Calculated properties

According to PBEsol, orthorhombic AgAu₂Ge [No. 63] has an avg. distance from Au to its 12 NNs of 2.898 Å.